PBEsol run on AlBNP in No. 156, (11-20)-oriented surface, 6.3 Å thick film finished: electron affinity χ = 3.46 eV